Computed values

compound; system; functional; remark; result
(3-aminopropyl)triethoxysilane adsorbed on bare Mo(110); molecularly adsorbed at 0.65 per nm²; r2SCAN+rVV10; -; "E_def(surface) 0.20 eV; molecular deformation energy on adsorption 0.98 eV; interaction energy between the deformed adsorbate and the deformed surface -3.98 eV; nonlocal vdW term of the adsorption energy -1.16 eV"
electron-impact cracking of BOCl2 gas to BCl2⁺ + O + 2e⁻; -; PBE0-D3(BJ)//ωB97X-D3(BJ); not checked against measurements; reaction threshold energy from thermochemistry at 0 K 13.21 eV
surface reaction CH3NH2* → CH2NH2* + H* on the Ni-terminated δ-Ni2Si(100) surface (axes b < a < c); -; rev-vdW-DF2; this method missed its lab check; "reaction barrier measured from the adsorbed reactant 1.03 eV; apparent activation barrier, referenced to the gas-phase reactant -0.40 eV"
vacancy of Pb paired with a vacancy of O at the head-to-tail 90° domain wall on (101) in tetragonal PbTiO3; charge 0, defect at (0, 0, 0) and (-0.5, 0, -0.5) of the non-polar parent's cell, one defect per 89 Å² of wall; r2SCAN on r2SCAN+rVV10 geometries; not checked against measurements; "binding energy between defect and domain wall, Eb > 0 for attraction 0.251 eV; absolute energy difference between the two domains 0.002 eV"
non-polar orthorhombic Hf0.5Zr0.5O2 (space group Pbcn); Hf16Zr16O64 SQS supercell, one configuration, matched to the polar phase's (001) plane at -1% biaxial strain, own lowest-energy orientation; HSE06 on r2SCAN+rVV10 geometries; not checked against measurements; calculated bandgap energy 6.30 eV
F on O's site in amorphous In-Ga-Zn oxide (In:Ga:Zn = 1:1:2); at an O site originally bonded to Ga at 1.86 Å, Ga at 1.88 Å, Zn at 1.99 Å; hybrid DFT (HSE06); "a learned potential made the glass; not checked against measurements; one site in one model; the ion has left its site, so it's more like an interstitial near a neutral vacancy; includes a lasting rearrangement of the glass"; (+1/-1) thermodynamic transition level below the conduction band edge -0.60 eV
a-InGaZnO (In:Ga:Zn = 1:1:4); "Ga atom (bonded to 4 O; 3.82 Å from the defect) at an O vacancy (charge 0; the missing O was bonded to 2 In and 2 Zn; nearest metals In at 1.8 Å, In at 2.2 Å, Zn at 2.4 Å, Zn at 3.0 Å and Zn at 3.4 Å)"; DFT (r2SCAN); "such values missed their lab check; a learned potential made the glass; it may ionize in a larger cell"; "⁷¹Ga quadrupole coupling constant (C_Q) -10.3 MHz; ηQ 0.60"
amorphous In-Zn oxide (In:Zn = 1:1); "metal with a share of the trapped electrons at interstitial H (charge -1; with two electrons trapped on metals)"; LAK ΔSCF on r2SCAN geometries; "not checked against measurements; a learned potential made the glass; without the cell's charged background, about 0.2 eV higher per unit of positive charge; most sites may ionize in a larger cell; some sites aren't minima in HSE06; most sites include a lasting rearrangement of the glass; most sites are probably less stable than at charge +1"; "site-averaged In 3d CLS (21 In sites, site BE minus mean In BE in the defect-free film) -0.34 eV; lowest In 3d binding energy shift among 21 In sites with respect to the In average in the defect-free film -0.90 eV; In 3d chemical shift with respect to the average In 3d binding energy in the defect-free film, highest of 21 sites where that atom is indium -0.04 eV; mean In 3d binding energy of the 6 sites bound to 3 O minus that of all In atoms in the defect-free film -0.26 eV; mean In 3d binding energy of the 10 sites bound to 4 O minus that of all In atoms in the defect-free film -0.39 eV; mean In 3d binding energy of the 5 sites bound to 5 O minus that of all In atoms in the defect-free film -0.34 eV"